Simulation summary

| compound | space group | case | theory | remark | result |
|---|---|---|---|---|---|
| Ru(PF₃)₂* dissociation into Ru(PF₃)* and PF₃* on Ru(0001) | - | - | rev-vdW-DF2 | an earlier saddle may be higher | Ru-P distance in the transition state (breaking bond) 3.33 Å; magnitude of the transition state's imaginary frequency (rigid slab) 32 cm-1; net Bader charge on the adsorbate in the transition state -0.13 e; zero-point correction to the forward barrier -0.01 eV |
| gaseous ReOBr | - | name: bromooxorhenium | r2SCAN-D4//ωB97X-D3(BJ) | - | electronic energy of the quintet relative to the triplet 0.24 eV |
| zinc-blende GaP | F-43m | Ta on Ga's site, neutral, 2 unpaired electrons, 1e20 defects/cm³ | PBEsol (partly with r2SCAN force constants) + T-matrix and Boltzmann transport | the same calculation in r2SCAN missed its lab check; leaves out scattering by the defect's spin or reorientation; from a small supercell, whose images affect the defect strongly | mean phonon-defect scattering rate from the mass change alone (0.5 THz) 0.030 ns⁻¹; mean phonon-defect scattering rate from the mass change alone (1 THz) 0.73 ns⁻¹; mean phonon-defect scattering rate from the mass change alone (1.5 THz) 9.7 ns⁻¹; mean phonon-defect scattering rate from the mass change alone (2 THz) 120 ns⁻¹; mean phonon-defect scattering rate from the mass change alone (3 THz) 27 ns⁻¹ |
| gaseous GeH3(NCO) | - | name: (isocyanato)germane | binary-encounter-Bethe (BEB) theory on Hartree-Fock orbitals with an ωB97M-V threshold | not checked against measurements | electron-impact ionization rate coefficient (Maxwellian electrons, kT = 2 eV) 1.1e-16 m³/s; electron-impact ionization rate coefficient (Maxwellian electrons, kT = 3 eV) 1.1e-15 m³/s; electron-impact ionization rate coefficient (Maxwellian electrons, kT = 5 eV) 8.4e-15 m³/s; electron-impact ionization rate coefficient (Maxwellian electrons, kT = 10 eV) 5e-14 m³/s |
| gaseous SnMe(NMe2)3 | - | name: tris(dimethylamido)(methyl)tin | PBE0-D3(BJ)//ωB97X-D3(BJ) | not checked against measurements | vertical ionization energy 7.08 eV; adiabatic ionization energy 6.82 eV; adiabatic electron affinity 0.10 eV; anion vertical detachment energy 1.47 eV |
| clean TiN(100) surface | - | tricarbonyl(trimethylenemethane)ruthenium adsorbed on a full inhibitor layer of 3-hexyne (bound by hexyne → C6H9* + ½ H2; 2.8 per nm²), less one molecule per cell,, 10 Pa gas pressure, 1.78 nm² cell | transition-state theory on optB88-vdW//r2SCAN+rVV10 | not checked against measurements; its electronic state is in doubt; with estimated vibrations | log10 of the equilibrium fractional coverage by the intact molecule, ignoring reactions (250 °C) -6.0 |
| In-Ga-Zn oxide (amorphous, 1:1:4 metal atomic ratio) | - | Zn atom (neighbours O at 1.88, 1.91 and 1.93 Å; nearest metal Zn at 2.87 Å; 2.27 Å from the defect) at an O vacancy (charge +1; the missing O was bonded to 4 Zn; nearest metals Zn at 1.9 Å, Zn at 2.1 Å, Zn at 2.3 Å, Zn at 3.1 Å and In at 3.5 Å) | LAK on r2SCAN geometries | not checked against measurements; a learned potential made the glass; the isotropic part lacks core polarization; this form is never the stable one in HSE06 | isotropic ⁶⁷Zn hyperfine coupling -1.0 MHz; principal ⁶⁷Zn hyperfine value (smallest in size) -2.1 MHz; principal ⁶⁷Zn hyperfine value (middle in size) 5.2 MHz; principal ⁶⁷Zn hyperfine value (largest in size) -6.2 MHz |
| polar o-HfO₂ with 3.12% of the cations replaced by Sr and 1.56% of the O sites left vacant as compensation | - | coherently strained (111) film, -3% biaxial, disorder represented by one Hf₃₁SrO₆₃ quasirandom cell, single ferroelectric domain, 1-axis long, 3-axis parallel to the fluorite-referenced polarization | r2SCAN+rVV10 | not checked against measurements | elastic constant C44 98 GPa; elastic constant C55 103 GPa; elastic constant C66 138 GPa |